Simulation summary

Within r2SCAN shifted to the HSE06 gap, AgPdSbS3 (space group #19) is found to have a static refractive index n(0) of 3.14, an ε_inf of 9.84, an index of refraction n for 589 nm light of 4.23, a birefringence Δn at long wavelengths of 0.447, a birefringence value (Δn) at λ = 589 nm of 1.308 and a photon energy at which the direct absorption coefficient reaches 1 μm⁻¹ of 1.75 eV.
ordered Mg0.75Zn0.25Pd3 (space group #123) was studied in r²SCAN, where its electric field gradient (EFG) Vzz at zinc nuclei equals -0.17 ×10²¹ V/m², its EFG asymmetry parameter η at the Zn site equals 0.00, its magnitude of e²qQ/h at the Zn site equals 0.508 MHz and its Zn NQR frequency ν_NQR (highest line) equals 0.152 MHz.